{"compound": "Cu2SiTe3", "space_group": "Cc", "system": "(010) surface, ending in half a plane of Cu2Te2 over CuSiTe2", "method": "r²SCAN+rVV10", "outward displacement of the outermost Te atoms relative to the slab centre [Å]": 0.29, "outward displacement of the outermost Cu atoms relative to the slab centre [Å]": -0.72}
{"compound": "Sc3PN", "space_group": "Cmcm", "system": "(001) surface, top layer half a layer of ScP, then Sc", "method": "r²SCAN", "outward displacement of the outermost Sc atoms relative to the slab centre [Å]": -0.06, "outward displacement of the outermost P atoms relative to the slab centre [Å]": -0.26}
{"compound": "Sc4In3Al", "space_group": "P4/mmm", "system": "(104) surface, ending in Sc4In3Al over Sc4In3Al", "method": "r²SCAN", "outward displacement of the outermost Al atoms relative to the slab centre [Å]": -0.23}
{"compound": "hexagonal magnesium diboride", "system": "(10-11) surface, top layer B, then Mg", "method": "r²SCAN", "outward displacement of the outermost B atoms relative to the slab centre [Å]": -0.14}
{"compound": "Ga4Au4Ba3", "space_group": "Immm", "system": "(100) surface, top layer Ga4Au4Ba3, then Ga4Au4Ba3", "method": "r²SCAN", "outward displacement of the outermost Au atoms relative to the slab centre [Å]": -0.11}
{"compound": "Ga3Rh2Sc2", "space_group": "C2/m", "system": "(001) surface, top layer Ga, then Sc", "method": "r²SCAN", "outward displacement of the outermost Ga atoms relative to the slab centre [Å]": -0.23}
{"compound": "Ca3AsN", "space_group": "Pnma", "system": "(001) surface, ending in 2 Ca over Ca", "method": "r²SCAN", "outward displacement of the outermost Ca atoms relative to the slab centre [Å]": -0.33}
{"compound": "AuCuSeS3", "space_group": "P2_1/m", "system": "(001) surface, top layer S, then Cu", "method": "r²SCAN", "outward displacement of the outermost S atoms relative to the slab centre [Å]": 0.05}
{"compound": "TlScMo2O8", "space_group": "P-3m1", "system": "(0001) surface, ending in half a plane of Tl over O", "method": "r²SCAN", "outward displacement of the outermost Tl atoms relative to the slab centre [Å]": -0.23}
{"compound": "Ba8V7O22", "space_group": "C2/m", "system": "(20-1) surface, ending in 2 O (out of BaO2) over BaO, VO, Ba (out of BaO2) and O", "method": "r²SCAN+U", "outward displacement of the outermost O atoms relative to the slab centre [Å]": -0.08}
{"compound": "ordered Ba0.5Ca0.5AgSb", "space_group": "P-3m1", "system": "(10-10) surface, top layer half a layer of BaCa, then AgSb", "method": "r²SCAN+rVV10", "outward displacement of the outermost Ba atoms relative to the slab centre [Å]": -0.36, "outward displacement of the outermost Ca atoms relative to the slab centre [Å]": -0.44}
{"compound": "cesium sodium hexacyanocobaltate(III)", "space_group": "P2_1/c", "system": "(001) surface, top layer N, then half a layer of Cs and C", "method": "r²SCAN", "outward displacement of the outermost N atoms relative to the slab centre [Å]": 0.01}